wurtzite GaN co-doped with Ca (16.7% of cation sites) and Hf (16.7% of cation sites), stress-free, one quasi-random Ga32Ca8Hf8N48 cell; r2SCAN (remark: not checked against measurements); cell length a 3.355 Å; c-axis length 5.303 Å
monoclinic ZrO2 (space group P21/c), K on Zr's site, in the growth that favours it most, with chemical potentials relative to the elements of -2.17 eV for K and -9.04 eV for Zr; r2SCAN with HSE06 band edges (remark: not checked against measurements); energy of formation for net charge +1 with the electron chemical potential at the VBM 5.51 eV; energy of formation for net charge 0 with the electron chemical potential at the VBM 5.82 eV; energy of formation for net charge -1 with the electron chemical potential at the VBM 7.07 eV; energy of formation for net charge -3 with the electron chemical potential at the VBM 10.22 eV; formation energy for EF in the middle of the band gap 2.41 eV
pair of neutral Rh and Lu atoms in vacuum, lowest electronic state found, head-on collision, by centre-of-mass energy; scalar-relativistic LDA (remark: not checked against measurements); minimum internuclear distance at a collision energy of 1 eV 1.624 Å; minimum internuclear distance at a collision energy of 3 eV 1.586 Å; minimum internuclear distance at a collision energy of 10 eV 1.495 Å; minimum internuclear distance at a collision energy of 30 eV 1.349 Å; minimum internuclear distance at a collision energy of 100 eV 1.137 Å; minimum internuclear distance at a collision energy of 300 eV 0.929 Å
Gd-substituted wurtzite GaN (8.33% cation-site substitution), (0001) film at +3% biaxial strain, one quasi-random Ga44Gd4N48 cell; r2SCAN+rVV10 (remark: not checked against measurements); static k value perpendicular to the c-axis at fixed strain 11.29; low-frequency dielectric constant for E ∥ c, clamped cell 12.27
α-cristobalite SiO2(101) with 4.9 single silanols per nm², reaction O-Sn(NMe2)3* + OH → O-Sn(NMe2)2(OH)* + NMe2 (ligand's substitution by a radical; following O-H* + Sn(NMe2)4 → O-Sn(NMe2)3* + HNMe2; the grafted Sn is bonded to one O of the surface), 1.63 nm² cell; ωB97M-V//r2SCAN+rVV10 with a CCSD(T) cluster correction (remark: not checked against measurements; an electron probably moves on adsorption; the surface has already gained unpaired spins); reactant adsorption energy (negative if bound) -1.92 eV
diamond cubic Si (space group Fd-3m), interstitial Zn, charge +1, spin 1/2, about Td symmetry, nucleus: Si with 4 Si at 2.35 to 2.36 Å, 9.73 Å from the atom with the most spin, mean of 12 alike; PBEsol on HSE06 geometries (remark: probably depends on the cell's size); Voronoi atomic spin population ρ 0.005 electrons
tetragonal ZrO₂:Ti (P42/nmc, Ti at 12.5% of cations), clamped to the polar phase's (001) plane at 0% biaxial strain, in its own lowest orientation, one quasi-random Zr28Ti4O64 cell; PBEsol (remark: not checked against measurements; the tetragonal cell is distorted, and is tetragonal only on average); minimum pseudocubic lattice parameter 5.007 Å; intermediate pseudocubic lattice parameter 5.068 Å; longest cell edge in the pseudocubic setting 5.241 Å
system of two uncharged Zn atoms in free space, lowest electronic state found, relative to the separate atoms; scalar-relativistic ωB97M-V (remark: not checked against measurements); two-body interaction energy at 0.6 Å separation 775.1 eV; two-body interaction energy at 0.7 Å separation 456.4 eV; two-body interaction energy at 0.8 Å separation 272.6 eV; two-body interaction energy at 0.9 Å separation 167.9 eV; two-body interaction energy at 1 Å separation 103.2 eV; two-body interaction energy at 1.1 Å separation 63.83 eV